DFT results

[DFT-LDA] monoclinic SnCuO2 (space group Cm): electronic density of states at the Fermi level N(EF) = 0.284 states/eV per atom
[PBE+D3(BJ)] rhombohedral TaS2 (tantalum disulfide) (space group R-3m), two-dimensional structure, 5-layer: electronic density of states at the Fermi level N(EF) = 0.484 states/eV per atom
[WC] orthorhombic PtNiGeSi (space group Pmn2_1), (100) slab, thickness t = 10.7 Å: electronic density of states at the Fermi level N(EF) = 0.317 states/eV per atom
[DFT (PBE)] hexagonal Mn3Pt (space group P6_3/mmc): electronic density of states at the Fermi level N(EF) = 0.481 states/eV per atom